Calculated properties

1. SiO2 on polar-face GaN, Ga atom (bonded to 2 N at 1.95 to 1.98 Å and 1 Si at 2.44 Å; 2.3 Å from the defect's centre; 0.3 Å into the GaN from the interface at the Ga face (0001) of GaN) at an N vacancy (charge +1; 1.3 Å into the GaN from the interface at the Ga face (0001) of GaN) in a stack: r2SCAN ΔSCF on HSE06 geometries (remark: atoms' shifts narrowly missed their lab check; one small model of the interface; atoms move off their sites) Ga 2p XPS peak shift towards higher binding energy from the mean peak position inside defect-free GaN 0.79 eV
2. a-InGaZnO (In:Ga:Zn = 1:4:1), Ga atom (with a share of the trapped electrons; neighbours O at 1.87, 1.94 and 1.95 Å; nearest metal Ga at 2.46 Å; 1.35 Å from the defect) at an O vacancy (charge 0; the missing O was bonded to 3 Ga; nearest metals Ga at 1.4 Å, Ga at 1.7 Å, Ga at 2.0 Å, Ga at 3.3 Å and Ga at 3.7 Å): HSE06 ΔSCF on r2SCAN geometries (remark: not checked against measurements; a learned potential made the glass; includes a lasting rearrangement of the glass) ΔEB(Ga 2p) with respect to the pristine-film Ga average -0.14 eV